Calculated properties

compound	space group	system	theory	remark	result
cubic Au3Ge	Pm-3m	-	HSE06 hybrid DFT	-	volume 17.8 Å³ per atom
hexagonal CaSiTeO6	P-6c2	-	AM05	-	theoretical smallest direct gap 3.597 eV
monoclinic LuScTiCo3	C2/m	-	MACE-MPA-0 (machine-learned potential)	-	transverse speed of sound in a polycrystal 2.429 km/s; elastic Debye temperature 326.3 K
orthorhombic GaB3N2As2	Imm2	-	r2SCAN+D3(BJ)	-	density 3.748 g/cm³; mean distance to the nearest neighbour 1.762 Å; lattice constant a 3.080 Å; lattice constant b 16.16 Å; lattice constant c 4.985 Å; mean distance from the As site to its 3 nearest neighbours 1.944 Å
triclinic CuAgAl2Se2Te2	P1	-	HSE06 hybrid DFT	-	theoretical band gap 2.07 eV
orthorhombic CsNO3 (cesium nitrate)	Pmmn	-	DD-RSH-CAM	-	theoretical band gap 8.97 eV
rhombohedral KMgZnBO3Br2	R3	-	SevenNet-0 (machine-learned potential)	-	volume 23.6 Å³ per atom
PtSBr2	P21/m	+1% biaxial strain in the (100) plane	r2SCAN+rVV10	-	energy relative to the unstrained cell 0.978 meV/atom; mean in-plane stress, positive in tension 0.630 GPa
monoclinic Sr2CN2BrI	Cm	at the lattice parameters of Ba2CN2BrI	DFT (PBEsol)	-	static dielectric constant 10.7
tetragonal TaRhPtPd	I-4m2	-	DFT (PBEsol)	-	resistivity at 300 K 17.1 μΩ cm
tetragonal GeSi7C8	P-4m2	-	DD-RSH-CAM	-	theoretical smallest direct gap 2.479 eV
monoclinic In6N3S2O	C2/m	-	SevenNet-l3i5 (machine-learned potential)	doubtful: the cell is unstable against strain in DFT	shear modulus (Hill average) 36.54 GPa; Young's modulus (Hill average) 96.75 GPa; Poisson's ratio (Hill average) 0.324; longitudinal speed of sound in a polycrystal 4.559 km/s; transverse speed of sound in a polycrystal 2.327 km/s; elastic Debye temperature 304.1 K
tetragonal MgCu3	I4/mmm	-	DFT (PBEsol)	-	resistivity from phonons at 300 K (in the basal plane) 3.348 μΩ cm; resistivity from phonons at 300 K (along c) 3.215 μΩ cm; electron-phonon coupling constant λ 0.195; electrons' mean free path at 300 K 23.20 nm
monoclinic Mn4S3Te	Cm	-	rVV10	not the ground state	net magnetic moment 2.45 μB per atom
Mg5CdPt4Au2	I4/mmm	at 15 GPa	DFT-LDA	-	theoretical band gap 0.00 eV
RbKPtC2	P3m1	-	r2SCAN meta-GGA	doubtful	static dielectric constant 11.5